Simulation summary

We ran TASK on interstitial C near the interface of SiO2 on the polar faces of 4H-SiC (0.5 Å into the 4H-SiC from interface 1, the Si face, (0001), of 4H-SiC against SiO2, bonded to 2 C + 1 Si at charge +2, bonded to 1 C + 3 Si at charge -2) (remark: one site in one model; the same calculation in HSE06 missed its lab check) and found that its ε(+2/+1) − E$_{VBM}$, 4H-SiC is 0.59 eV and its ε(+1/0) − E$_{VBM}$, 4H-SiC is 0.75 eV.